GFN1-xTB (tight binding) predicts that Ti4CN3 [Cmmm] (+3.6% uniaxial strain along [001], other dimensions held) has an energy difference ΔE with respect to the unstrained lattice of 14.87 meV/atom and a uniaxial stress (tension positive) of 12.49 GPa.

r²SCAN predicts that TiGe3O8 [C2/m] (+2% biaxial strain in the (010) plane) has an average electron effective mass of 1.28 mₑ.

r²SCAN+rVV10 gives boron nitride [P-6m2, No. 187] (+1.5% biaxial strain in the (0001) plane) a softest optical mode frequency at q = 0 (negative if unstable) of 57.14 cm^-1.

vdW-DF-C09 predicts that Sn4Se5S3 [Cm] (Cm order with 50% unlike pairs) (remark: doubtful: it includes the strain energy of another functional's geometry) has a heat of formation of -0.47 eV per atom.

MACE-MPA-0 (machine-learned potential) gives ordered In0.5Ga0.5AlO3 [Cm, No. 8] an average volume per atom of 11.2 Å³/atom.

rev-vdW-DF2 predicts that PbSiS4 [I-4, No. 82] (at 6 GPa) (remark: doubtful: the gap is so narrow that the bands may be inverted) has an average electron effective mass of 0.31 mₑ.

MACE-MPA-0 (machine-learned potential) predicts that silver gallium ditelluride [R3m, No. 160] has a heat of formation of -0.24 eV per atom. In experiments on AgGaTe2 (I-42d), the formation enthalpy is -140.2 kJ/mol.

PBE+U gives Na2Fe2O3F2 [C2/m] a heat of formation of -2.10 eV per atom.

PBEsol gives YSc2InN4 [R-3m, No. 166] (-3.6% uniaxial strain along [0001], other dimensions held) an εs of 43.8.

PBE predicts that Co2Ni3Si10 [Immm] (+1.5% shear strain between [100] and [001]) has a DOS near EF (about ±0.4 eV) of 0.186 states/eV per atom, an energy difference ΔE with respect to the unstrained lattice of 0.424 meV/atom and a τ of 0.700 GPa.

PBE gives Pb2Si4C3Ge3 [P3m1, No. 156] (on the lattice of Sn2Si4C3Ge3) a DOS near EF (about ±0.4 eV) of 0.127 states/eV per atom.

MACE-MPA-0 (machine-learned potential) gives TaC [Fm-3m] (on the lattice of VC) a vL (polycrystal) of 8.281 km s⁻¹, a polycrystalline shear wave velocity of 4.713 km s⁻¹ and a Debye temperature (elastic) of 750.2 K. As measured, unstrained TaC (NaCl type, Fm-3m) has a Debye temperature of 459 K (298 K, diffraction, X-ray Debye-Waller factors).